{"formula": "gaseous Si2H5", "case": "name: disilanyl radical", "xc": "binary-encounter-Bethe (BEB) theory on Hartree-Fock orbitals with an ωB97M-V threshold", "remark": "not checked against measurements", "peak total electron-impact ionization cross section [Å²]": 8.91, "electron energy at the peak of the ionization cross section [eV]": 57}
{"formula": "gaseous HfCl3(NEt2)", "case": "name: trichloro(diethylamido)hafnium", "xc": "binary-encounter-Bethe (BEB) theory on Hartree-Fock orbitals with an ωB97M-V threshold", "remark": "not checked against measurements; Hartree-Fock's electronic state may differ from DFT's", "peak total electron-impact ionization cross section [Å²]": 24.7, "electron energy at the peak of the ionization cross section [eV]": 75}
{"formula": "gaseous Ti(NEt2)2", "case": "name: bis(diethylamido)titanium", "xc": "binary-encounter-Bethe (BEB) theory on Hartree-Fock orbitals with an ωB97M-V threshold", "remark": "not checked against measurements; Hartree-Fock's electronic state may differ from DFT's", "peak total electron-impact ionization cross section [Å²]": 30.1, "electron energy at the peak of the ionization cross section [eV]": 75}
{"formula": "gaseous Co(CO)(NO)(PF3)", "case": "name: carbonyl(nitrosyl)(trifluorophosphine)cobalt", "xc": "binary-encounter-Bethe (BEB) theory on Hartree-Fock orbitals with an ωB97M-V threshold", "remark": "not checked against measurements; its ionization threshold is unsure; Hartree-Fock's electronic state may differ from DFT's; spin-contaminated", "peak total electron-impact ionization cross section [Å²]": 12.6, "electron energy at the peak of the ionization cross section [eV]": 114}
{"formula": "gaseous Hf(NMe2)4", "case": "name: tetrakis(dimethylamido)hafnium (TDMAH)", "xc": "binary-encounter-Bethe (BEB) theory on Hartree-Fock orbitals with an ωB97M-V threshold", "remark": "not checked against measurements; Hartree-Fock's electronic state may differ from DFT's", "peak total electron-impact ionization cross section [Å²]": 35.7, "electron energy at the peak of the ionization cross section [eV]": 76}
{"formula": "gaseous CaBr", "case": "name: calcium monobromide", "xc": "binary-encounter-Bethe (BEB) theory on Hartree-Fock orbitals with an ωB97M-V threshold", "remark": "not checked against measurements", "peak total electron-impact ionization cross section [Å²]": 9.53, "electron energy at the peak of the ionization cross section [eV]": 42}
{"formula": "gaseous SnH3Me", "case": "name: trihydrido(methyl)tin", "xc": "binary-encounter-Bethe (BEB) theory on Hartree-Fock orbitals with an ωB97M-V threshold", "remark": "not checked against measurements", "peak total electron-impact ionization cross section [Å²]": 8.21, "electron energy at the peak of the ionization cross section [eV]": 62}
{"formula": "gaseous Zn(NH2)2", "case": "name: diamidozinc", "xc": "binary-encounter-Bethe (BEB) theory on Hartree-Fock orbitals with an ωB97M-V threshold", "remark": "not checked against measurements", "peak total electron-impact ionization cross section [Å²]": 8.04, "electron energy at the peak of the ionization cross section [eV]": 84}